DFT results

cubic Si (Fd-3m, #227), Co interstitial at the interstitial-type Frank partial dislocation, Burgers vector 1/3⟨111⟩, line along ⟨110⟩, fault plane (111), core structure: 5/7 ring, with every atom fourfold, one defect per 15.4 Å of line by dielectric-dependent r2SCAN hybrid on r2SCAN geometries (remark: the same calculation in r2SCAN missed its lab check) -> dislocation binding energy with the Fermi level at the middle of the band gap, positive if attractive, defect charge +1 in the bulk and 0 at the dislocation core 0.52 eV